formula; space group; system; method; remark; average electron effective mass [m_0]; observed
Ba₂CaSe₃; P3̄m1; -; GGA-PBEsol; -; 0.39; -
Cu₂HgSiS₄; I4̄2m; external pressure of 8 GPa; r²SCAN; -; 0.21; -
R-Nb₂O₅; -; uniaxial ε_[001] = +2.4%, ε⊥ = 0; HSE; -; 0.74; unstrained Nb2O5 (phase not stated): electron mass 3 m_e (density-of-states)
C₁₂H₃₆Cl₁₂O₆S₆Tc₃; P1̄; external pressure of 3 GPa; r²SCAN; doubtful; 4.70; -
chalcopyrite CdSiP₂; -; -; GLLB-SC; -; 0.36; -
Tl₄F₃Br; Pmmm; -; WC; -; 0.37; -
ordered Zr₀.₅Ti₀.₅PtSi; R3m; -; OFR2; -; 0.48; -
H3PS4; Cm; -; TASK; doubtful; 2.44; -